Simulation summary

Task: estimate the rVV10 result for a Sb atom occupying a S lattice site (SbS) (next to 2 Ta and 1 Zr) in TaZrS4 [No. 10] (1/16 substitution) (remark: doubtful: the average over energy may be far from the value at the Fermi level itself, and can even change the other way).
Answer: N(E) within ~0.4 eV of EF 0.368 states/eV per atom

Q: What does r2SCAN give for the (101) facet of Nb2Pt [No. 140] (12.0 Å thin film)?
A: The WF is 4.3 eV.

Task: estimate the r2SCAN result for a neutral Zn-on-Pt antisite in Pt2PdZn4 [I4/mmm] (28-atom cell, from the pure elements).
Answer: formation enthalpy 1.5 eV

Q: What does HSE06 give for a Cd atom occupying an Al lattice site (CdAl) (site 3 of 3) in Sc2InAl3N6 [No. 25] (1/12 substitution)?
A: The lattice parameter a is 3.037 Å, the unit cell dimension b is 4.478 Å, the unit-cell parameter c is 9.097 Å, the mean distance between the dopant and its 6 nearest neighbours is 2.270 Å and the volumetric strain based on volume per atom is 2.950 %.